Simulation summary

low-cristobalite SiO2 (101) facet terminated by single silanols at 4.9/nm², adsorbed product of the step O-Hf(NEtMe)3* + MeOH → O-Hf(NEtMe)2(OMe)* + HNEtMe (earlier: Hf(NEtMe)4 binds at O-H and loses NEtMe as HNEtMe), adsorption density 0.61 nm⁻² / r2SCAN on r2SCAN+rVV10 geometries (remark: the product may have lower forms) / shift of the vacuum level by the adsorbate (relative to the adsorbate-free surface) -0.32 eV
bare GaAs (110) substrate, intact adsorbed MeOH, adsorption density 0.74 nm⁻² / r2SCAN on r2SCAN+rVV10 geometries / shift of the vacuum level by the adsorbate (relative to the adsorbate-free surface) -0.54 eV
pristine am-InGaZnO4 surface, reacted SiH(NMe2)3 (split into C6H18N3Si (on O and Zn) and H (on Ga)), adsorption density 0.86 nm⁻² / r2SCAN on r2SCAN+rVV10 geometries (remark: one small patch, and a learned potential made the glass; other products may be lower) / shift of the vacuum level by the adsorbate (relative to the adsorbate-free surface) -1.31 eV
bare Ge(100) in the p(2×2) buckled-dimer reconstruction, intact adsorbed EtOH, adsorption density 0.78 nm⁻² / r2SCAN on r2SCAN+rVV10 geometries / shift of the vacuum level by the adsorbate (relative to the adsorbate-free surface) -0.61 eV
bare GaN(10-10), reacted HF (split into F (on Ga) and H (on N)), coverage 1.01 per nm² / r2SCAN on r2SCAN+rVV10 geometries (remark: other products may be lower) / shift of the vacuum level by the adsorbate (relative to the adsorbate-free surface) 0.46 eV
β-Si3N4(0001) with 6.0 NH2 and 6.0 NH per nm², adsorbed product of the step Hf-N-H* + AlMe3 → Hf-N-AlMe2* + CH4 (earlier: HfCl4 binds at N-H and loses Cl as HCl, then NH3 replaces the grafted group's Cl with NH2, releasing HCl (three times)), coverage 0.67 per nm² / r2SCAN on r2SCAN+rVV10 geometries (remark: the product may have lower forms) / shift of the vacuum level by the adsorbate (relative to the adsorbate-free surface) 1.06 eV
hydroxylated monoclinic ZrO2(-111), with 4.5 bridging OH per nm², reacted CF3COOH (split into C2F3O2 (on Zr) and H (on O)), coverage 0.75 per nm² / r2SCAN on r2SCAN+rVV10 geometries (remark: other products may be lower) / shift of the vacuum level by the adsorbate (relative to the adsorbate-free surface) 0.21 eV
hydroxylated α-Al2O3(0001) termination with 15.3 μ-OH/nm², adsorbed product of the step O-H* + O-HfCl3* → (O)2HfCl2* + HCl (earlier: HfCl4 binds at O-H and loses Cl as HCl), adsorption density 0.73 nm⁻² / r2SCAN on r2SCAN+rVV10 geometries (remark: the product may have lower forms) / shift of the vacuum level by the adsorbate (relative to the adsorbate-free surface) 1.38 eV
(100)-oriented Si0.5Ge0.5 in the 2×1 dimer reconstruction with one chemisorbed H at every dimer atom, reacted hexafluorobutadiene (inserted into a surface Ge-Si bond), adsorption density 0.82 nm⁻² / r2SCAN on r2SCAN+rVV10 geometries (remark: one random arrangement of the alloy; other products may be lower) / shift of the vacuum level by the adsorbate (relative to the adsorbate-free surface) 0.56 eV
bare, unpassivated (-111) surface of the monoclinic polymorph of HfO2, intact adsorbed BCl3, adsorption density 0.76 nm⁻² / r2SCAN on r2SCAN+rVV10 geometries / shift of the vacuum level by the adsorbate (relative to the adsorbate-free surface) 0.62 eV
bare InP (110) substrate, adsorbed product of the step SiMe3(NMe2) → SiMe3* + NMe2*, adsorption density 0.68 nm⁻² / r2SCAN on r2SCAN+rVV10 geometries (remark: the product may have lower forms) / shift of the vacuum level by the adsorbate (relative to the adsorbate-free surface) -0.31 eV
(111)-oriented bixbyite In2O3 with a bare surface, adsorbed product of the step HfCl4 → HfCl3* + Cl*, adsorption density 0.56 nm⁻² / r2SCAN on r2SCAN+rVV10 geometries (remark: the product may have lower forms) / shift of the vacuum level by the adsorbate (relative to the adsorbate-free surface) 0.90 eV
bare MgO (100) substrate, intact adsorbed CF2, adsorption density 0.71 nm⁻² / r2SCAN on r2SCAN+rVV10 geometries (remark: at best metastable, as a reacted form is lower) / shift of the vacuum level by the adsorbate (relative to the adsorbate-free surface) 0.54 eV
dimerized Si(100) (2×1) with a monolayer of H, one on each dimer atom, reacted COS (inserted into a surface Si-Si bond), adsorption density 0.85 nm⁻² / r2SCAN on r2SCAN+rVV10 geometries (remark: other products may be lower) / shift of the vacuum level by the adsorbate (relative to the adsorbate-free surface) 0.64 eV
bare AlN (10-10) substrate, intact adsorbed SiMe2(NMe2)2, adsorption density 1.08 nm⁻² / r2SCAN on r2SCAN+rVV10 geometries (remark: at best metastable, as a reacted form is lower) / shift of the vacuum level by the adsorbate (relative to the adsorbate-free surface) -1.92 eV
bare rutile SnO2(110), adsorbed product of the step HfCl4 → HfCl3* + Cl*, coverage 0.78 per nm² / r2SCAN on r2SCAN+rVV10 geometries (remark: the product may have lower forms) / shift of the vacuum level by the adsorbate (relative to the adsorbate-free surface) 0.10 eV